Mg2ZnSSe2(100) surface (Cmc2_1, No. 36), 12.3 Å thick layer
functional: DFT-HSE06
VBM depth below vacuum: 6.72 eV

Hf2Pt9Sb (P4/mmm), Sc substituting for Hf, 1 in 4
functional: DFT-r2SCAN
lattice constant a: 4.005 Å
lattice constant c: 12.14 Å
⟨dNN⟩ (dopant site, 12-fold coordination): 2.828 Å
atomic volume change ΔΩ/Ω0: -0.463 %

In4Al3As6Sb (Cm), neutral In vacancy (site 1 of 4), 42-atom cell, from the pure elements
functional: DFT-PBEsol
remark: doubtful
formation enthalpy: 3.14 eV

copper platinum fluoride (CuPtF6) (P-1, No. 2), substitutional gallium impurity at the copper site (Ga_Cu) (site 1 of 2), substituted fraction x = 1/6
functional: B3LYP
remark: doubtful
calculated max. energy gap near EF: 1.500 eV

Ta2Nb2Ru5Co (Cm)
functional: DFT-HSE06
calculated bandgap energy: 0.00 eV

Sr-Ir compound Sr2Ir, (110) film, thickness ≈ 8 Å
functional: HISS
workfunction: 2.79 eV

thallium indium bromide (Tl4InBr5) (I4/m, No. 87), (100) slab, 10.3 Å thick layer
functional: HSE12s+SOC
calculated bandgap energy: 2.86 eV

Sn3Ge7Si6 (R3m, No. 160), neutral interstitial germanium (Ge_i), 48-atom simulation cell
functional: DFT-r2SCAN
remark: doubtful: the result may have an error that comes from the set-up or the analysis
maximum host-atom displacement: 3.942 Å